## Mg6Cd2SeS7 (I4/mmm)
r²SCAN results
phononic thermal conductivity κph parallel to the crystallographic a axis at 300 K from the BTE at the r2SCAN level: 4.16 W/m-K
κL along b at 300 K (r2SCAN, phonon BTE): 4.16 W/m-K
c-axis phonon thermal conductivity κph at T = 300 K (Boltzmann transport equation, r²SCAN meta-GGA): 4.65 W/m-K
Λ50 at 300 K (phonon BTE, r2SCAN): 27.3 nm
lattice contribution to the thermal conductivity at 300 K (directional average, single isotope per element, r2SCAN + BTE): 4.37 W/m-K
four-phonon contribution to the total scattering rate of heat-carrying phonons at 300 K (BTE, r2SCAN): 13.2 %

## Ga4GeSiTe2 (I-42m), wavelength: 248
HSE results
real part of the complex refractive index at 248 nm from HSE06 bands: 2.65
Δn at 248 nm (HSE06 bands): 0.037

## Sr4GeSiB4O14 (P-4)
r²SCAN results
optical dielectric constant: 3.05
minimum optical phonon frequency at q = 0: 105 cm-1
highest optical phonon frequency for q → 0 including the nonanalytic term: 1332 cm-1

## ReAsS (Pmn21)
r2SCAN+rVV10 results
theoretical density: 9.98 g/cc
energy above the convex hull of competing phases: 84 meV atom⁻¹
cohesive energy: 5.05 eV per atom
total density of states (TDOS) at EF: 0.03 per eV per atom

## MgZnBr4 (I41cd), (100) surface
r²SCAN results
surface energy σ: 0.18 J/m²

## CaSnN2 (R-3m)
r2SCAN+rVV10 results
shear modulus μ: 106 GPa
E: 262 GPa

## LuSc2Se6 (P-3m1)
r2SCAN+rVV10 results
minimum plasma energy over polarizations: 0.32 eV
ratio of the second-largest to the largest principal plasma energy: 1
integrated solar absorptance A_sol of an optically flat surface: 70 %
luminous transmittance in daylight (200 nm film): 0.00 %
−ε1/ε2 at 555 nm: 0.00
R at 555 nm: 29 %

## Cu2GeSe3 (Pnma), (010) facet
r²SCAN results
ionization potential (IP): 4.98 eV

## ZrTe2Se (P21/m)
r2SCAN+D4 results
theoretical density: 6.21 g/cc
energy above the convex hull of competing phases: 46 meV atom⁻¹
total density of states (TDOS) at EF: 0.12 per eV per atom

## PdAgAu (Cmmm), (511) surface
r²SCAN results
electron work function: 4.80 eV

## LiAl2AsSe2 (I-4m2)
r2SCAN+rVV10 results
formation energy from the elements: -1.02 eV per atom

## CuBe (Pm-3m)
r²SCAN results
net magnetization: 0.00 μB/atom

## NaSbSe2 (R-3m)
HSE results
calculated energy gap: 1.15 eV
lab value: NaSbSe2 (Fm-3m): band gap = 1.3 eV (298 K, approximate)

## TlPb2InSe4 (Cmmm)
HSE results
calculated energy gap: 0.64 eV

## KNa2NiO2 (I4/mmm), temperature: 300
Boltzmann equation in PET-OMat, on a structure that the potential relaxed and DFT didn't results
average phonon thermal conductivity at 300 K from Boltzmann transport with an ML potential: 2.12 W/m-K
lattice thermal conductivity along the most conductive direction at 300 K from the Boltzmann transport equation with a machine-learned potential: 2.40 W/m-K
smallest eigenvalue of κ_lat (ML potential, phonon BTE, T = 300 K): 1.56 W/m-K
lattice thermal conductivity anisotropy ratio κ_max/κ_min at 300 K (BTE, machine-learned potential): 1.54
mean lattice contribution to the thermal conductivity at 300 K with all elements monoisotopic (Boltzmann equation, machine-learnt potential): 2.13 W/m-K
mean relative phonon linewidth at 300 K (BTE, machine-learning potential): 7.70 %

## BaSr2As (R-3m)
r2SCAN+rVV10 results
calculated energy gap: 0.00 eV

## Cu2ZnTiTe4 (I-4)
r²SCAN results
theoretical density: 5.67 g/cc
cohesive energy: 3.27 eV per atom

## NiAu2GeO4 (P2/m)
r2SCAN+U results
thermal-conductivity-weighted median phonon mean free path Λ50 at 300 K (Boltzmann transport, r2SCAN with Hubbard U): 61.9 nm
four-phonon contribution to the total scattering rate of heat-carrying phonons at 300 K (BTE, r2SCAN+U): 14.5 %

## ZnAlON (Pna21)
r2SCANh results
mean atomic volume: 11.0 Å3/atom

## HfIr3B (Pm-3m)
r²SCAN results
mean atomic volume: 14.2 Å3/atom

## Si41C39 (P-4), temperature: 900, bands: hse06, carriers: holes, doping: 19
AMSET without the carriers' screening of phonons (r2SCAN's bands fitted to HSE06's, with spin-orbit coupling) results
p-type Seebeck coefficient S (10¹⁹ cm⁻³, 900 K, AMSET): 537 uV/K
peak thermoelectric power factor (PF) for holes calculated with AMSET at 900 K: 4.4 μW/(cm K²)
maximum p-type power factor along the best axis at 900 K from AMSET: 5.6 μW/(cm K²)
best-to-worst-axis S²σ ratio at 900 K from AMSET, at the hole concentration that maximises the best-axis S²σ: 1.4
ZT_max (p-type, T = 900 K, κph assumed): 0.38

## Y4CoSc3W4O24 (Cc)
HSE results
calculated energy gap: 3.88 eV

## Ti2O3 (Fddd)
r2SCAN+U results
formation energy from the elements: -3.07 eV per atom
lab value: Ti2O3 (R-3c): formation enthalpy = -1521.9 kJ/mol

## GaTeBr (Pnnm)
HSE06+D3 results
net magnetization: 0.00 μB/atom